Computed values

(001)-oriented tetragonal GaGeMn surface [#129] | r2SCAN meta-GGA | surface energy 1.09 J/m²
(10-14)-oriented rhombohedral O6Ti3V surface [#146] | r2SCAN meta-GGA | surface energy 1.50 J/m²
(100)-oriented tetragonal As4HfO20Sc4Si surface [#88] | r2SCAN meta-GGA | surface energy 0.84 J/m²
(0001)-oriented trigonal BrGaSe surface [#156] | r²SCAN+D4 | surface energy 0.13 J/m²
(101)-oriented tetragonal ordered Pt3Ge0.5Si0.5 surface [#121] | r2SCAN meta-GGA | surface energy 1.34 J/m²
(120)-oriented tetragonal Al13Cu2Ge2Ni12 surface [#83], NM calculation | r2SCAN meta-GGA | surface energy 1.57 J/m²
(110)-oriented tetragonal AgAlHg2Te4 surface [#121] | r2SCAN meta-GGA | surface energy 0.24 J/m²
(0001)-oriented rhombohedral Al4Co3Mn surface [#166] | r2SCAN meta-GGA | surface energy 1.87 J/m²
(101)-oriented orthorhombic O3SrTa surface [#62] | r2SCAN meta-GGA | surface energy 1.19 J/m²
(130)-oriented orthorhombic Ca3Ge5La2 surface [#63] | r2SCAN meta-GGA | surface energy 0.71 J/m²
Zn15Hf16OsO48 [P1], (101) surface | r2SCAN meta-GGA (remark: perhaps lowered by a distortion) | surface energy 1.57 J/m²
BaCdO2 [Pnma], (011) surface | r2SCAN meta-GGA | surface energy 0.86 J/m²
(112)-oriented tetragonal Bi2Sr4Te surface [#122] | r2SCAN meta-GGA (remark: may be polar) | surface energy 0.56 J/m²
Ta2Bi [P4/nmm], (001) surface | r2SCAN meta-GGA | surface energy 0.10 J/m²
(101)-oriented triclinic CaO28Si8TcY6 surface [#1] | r2SCAN meta-GGA | surface energy 1.17 J/m²
Sn2Nb2O7 [C2/m], (11-1) surface | r2SCAN meta-GGA | surface energy 0.28 J/m²
Ta4C3 [R3m], (0001) surface | r2SCAN meta-GGA | surface energy 2.81 J/m²
(221)-oriented tetragonal CoMn3 surface [#123] | r2SCAN meta-GGA | surface energy 2.03 J/m²
(021)-oriented orthorhombic Co3NbSi3Ta2 surface [#44], NM calculation | r2SCAN meta-GGA (remark: may be polar) | surface energy 2.92 J/m²
(114)-oriented tetragonal ordered ZrGe0.75Si1.25 surface [#119] | r2SCAN meta-GGA | surface energy 1.50 J/m²
(331)-oriented cubic FeMnSiV surface [#216], NM calculation | r2SCAN meta-GGA | surface energy 3.51 J/m²
(109)-oriented tetragonal AgPd2Zr6 surface [#139] | r2SCAN meta-GGA | surface energy 1.61 J/m²
(-122)-oriented triclinic Ag5CuO8V2 surface [#1] | r2SCAN meta-GGA | surface energy 0.49 J/m²
(112)-oriented monoclinic Ge2O7Sc2 surface [#15] | r2SCAN meta-GGA | surface energy 1.20 J/m²
(11-1)-oriented monoclinic IrNb7O40ReTa7 surface [#8] | r2SCAN meta-GGA | surface energy 0.79 J/m²
(100)-oriented monoclinic GaGdIn6Se20 surface [#4] | r2SCAN meta-GGA | surface energy 0.11 J/m²
Zn19Hf20N40 [Cm], (20-1) surface | r2SCAN meta-GGA (remark: may be polar) | surface energy 1.65 J/m²
(010)-oriented orthorhombic CuInPt2Sn2Ti3 surface [#44] | r2SCAN meta-GGA | surface energy 1.77 J/m²
V3NiO [Cmcm], (131) surface | r2SCAN meta-GGA (remark: perhaps lowered by a distortion) | surface energy 1.91 J/m²
(0001)-oriented hexagonal NaPSn surface [#186] | r²SCAN+rVV10 | surface energy 0.54 J/m²
Ni11Fe2O14 [P-1], (2-12) surface | r²SCAN+U | surface energy 1.10 J/m²
(112)-oriented tetragonal GaKSe2 surface [#119] | r²SCAN+rVV10 | surface energy 0.49 J/m²